| Formula | Space group | Case | Functional | Remark | Δρ_⊥/ρ_0 (orbital, averaged over three axes, Bλ = 100 T·nm) [%] | Δρ_⊥/ρ_0 (orbital, averaged over three axes, Bλ = 1000 T·nm) [%] | Orbital magnetoresistance with field parallel to current (average of three axes, B times mean free path = 100 T nm) [%] | Orbital magnetoresistance with field parallel to current (average of three axes, B times mean free path = 1000 T nm) [%] |
|---|---|---|---|---|---|---|---|---|
| PbLi₃ | Fm3̄m | structure optimized with r2SCAN | PBEsol + Boltzmann transport with a constant mean free path | not checked against measurements | 0.62 | 23 | 0.54 | 18 |